Li2SrSiO4 (I-42m), (001) surface plane | r²SCAN | γ_surf: 1.01 J/m2
WN2 (P-6m2), (0001) surface plane | r²SCAN | γ_surf: 1.63 J/m2
NbMnCo2 (Imm2), (011) surface plane | r²SCAN | γ_surf: 2.56 J/m2
CaB6 (Pm-3m), (211) surface plane | r²SCAN | γ_surf: 2.36 J/m2
La4GeS2 (Cmcm), (011) surface plane | r²SCAN | γ_surf: 0.79 J/m2
WPN (P6_3mc), (10-10) surface plane | r²SCAN | γ_surf: 2.42 J/m2
PrRuGe2 (Cmcm), (001) surface plane | r²SCAN | γ_surf: 1.11 J/m2
TiTa2C3 (Immm), (130) surface | r²SCAN | γ_surf: 1.79 J/m2
La2Tm3Ru2 (P-1), (100) surface plane | r²SCAN | γ_surf: 0.88 J/m2
Zr11Ge5O32 (P-4), (101) surface | GGA-PBEsol | γ_surf: 1.30 J/m2
Ba3MgCdSb2Te2 (R3m), (10-17) surface | r2SCAN+rVV10 | γ_surf: 0.41 J/m2
NaBiS2 (Fd-3m), (210) surface plane | r²SCAN | γ_surf: 0.37 J/m2
Mn3Os4Si (Im-3m), (100) surface | r²SCAN | γ_surf: 2.93 J/m2
In3Bi (Pm-3m), (100) surface plane | r2SCAN+rVV10 | γ_surf: 0.48 J/m2
BaAc2GeSe2 (Pmmn), (001) surface plane | r2SCAN+rVV10 | γ_surf: 0.65 J/m2
Zn12As7Te2 (P1), (10-1) surface plane | r²SCAN (remark: perhaps lowered by a distortion) | γ_surf: 0.40 J/m2
ordered Hf0.25Ti0.75N (P6_3/mmc), (0001) surface plane | r²SCAN | γ_surf: 2.43 J/m2
Na2LiBa4AgTe4F4 (P222), (100) surface plane | r²SCAN | γ_surf: 0.58 J/m2
Sn4SbTe2 (R-3m), (0001) surface plane | r²SCAN | γ_surf: 0.07 J/m2
LiSiB6 (R-3m), (02-21) surface | r²SCAN | γ_surf: 2.19 J/m2
Ac3AlO6 (Cmc2_1), (221) surface plane | r²SCAN (remark: may be polar) | γ_surf: 0.98 J/m2
Cr5B4 (P42/mmc), (112) surface | r²SCAN | γ_surf: 2.66 J/m2
AlIrTa2O8 (P-42_1m), (110) surface plane | r²SCAN | γ_surf: 1.26 J/m2
Li2TlMgSbSe4 (P63mc), (0001) surface | r2SCAN+rVV10 (remark: may be polar) | γ_surf: 0.44 J/m2